DFT results

compound; space group; functional; result
AuGa; Pnma; r2SCAN; ΔHf -0.22 eV per atom
Al₂Ir₂CoFeV₂; P-4m2, no. 115; r2SCAN; "N(EF) with SOC 0.53 per eV per atom; atomisation energy per atom including spin-orbit effects 5.42 eV per atom"
Pu₂CuLiS₅; Cmc2₁, no. 36; r2SCAN; "Cu-projected spin moment magnitude from a calculation with spin-orbit coupling 0.23 μB; Pu-projected spin moment magnitude from a calculation with spin-orbit coupling 4.28 μB; S-projected spin moment magnitude from a calculation with spin-orbit coupling 0.10 μB"
Ga₂Fe₃Y; P6/mmm, no. 191; r2SCAN; DOS at the Fermi level 0.53 per eV per atom